DFT results

Formula, Case, Method, Remark, Nuclear quadrupole coupling constant C_Q of ⁶⁷Zn [MHz]
"gallium zinc oxide (amorphous, 1 Ga per 2 Zn)", "Zn atom (bonded to 4 O and 1 H; to 4 O without the defect; 1.97 Å from the defect) at interstitial H (charge -1; as H on metal; nearest metals Zn at 1.6 Å, Zn at 1.7 Å, Zn at 2.0 Å, Zn at 2.7 Å and Zn at 3.4 Å)", LAK on r2SCAN geometries, such values missed their lab check; a learned potential made the glass; usually not the lowest form at this charge, 19.9